Computed values

GeSb<sub>4</sub>S<sub>8</sub> (F-43m, cubic) | r²SCAN+rVV10 | shear modulus: 5 GPa | Young's modulus: 14 GPa
Na<sub>3</sub>CuI<sub>4</sub> (Pmn2<sub>1</sub>, orthorhombic) | r2SCAN | shear modulus: 3 GPa | Young's modulus: 8 GPa
CoNi<sub>7</sub>Si<sub>8</sub> (Pm, monoclinic) | r2SCAN | shear modulus: 91 GPa | Young's modulus: 236 GPa
ThAlGe (Cmcm, orthorhombic) | r2SCAN | shear modulus: 55 GPa | Young's modulus: 137 GPa